elemental phosphorus (P) (P2/m) was studied in r2SCAN+D3(BJ), where its d_min(P–first shell) equals 2.208 Å and its distance from phosphorus to the furthest atom in its first coordination sphere equals 2.248 Å.

In2Al2N3P (Cm) was studied in r2SCAN, where its d_min(P–first shell) equals 2.268 Å and its distance from phosphorus to the furthest atom in its first coordination sphere equals 2.406 Å.

GaAl3N2P2 (Pm) was studied in r2SCAN, where its d_min(P–first shell) equals 2.281 Å and its distance from phosphorus to the furthest atom in its first coordination sphere equals 2.365 Å.

KRbMg₃GeP₄ (P2) was studied in HSE06, where its d_min(P–first shell) equals 2.397 Å and its distance from phosphorus to the furthest atom in its first coordination sphere equals 2.672 Å.

Within r2SCAN, Ba₄PtP (P2/m) is found to have a d_min(P–first shell) of 3.146 Å and a distance from phosphorus to the furthest atom in its first coordination sphere of 3.175 Å.

Within r2SCAN, Ti₄PAsBiSb (P2/m) is found to have a d_min(P–first shell) of 2.391 Å and a distance from phosphorus to the furthest atom in its first coordination sphere of 2.430 Å.

Within r2SCAN, Ga3AlPN3 (Pm) is found to have a d_min(P–first shell) of 2.210 Å and a distance from phosphorus to the furthest atom in its first coordination sphere of 2.275 Å.

Within r2SCAN, In₄NSbPAs (Cm) is found to have a d_min(P–first shell) of 2.548 Å and a distance from phosphorus to the furthest atom in its first coordination sphere of 2.593 Å.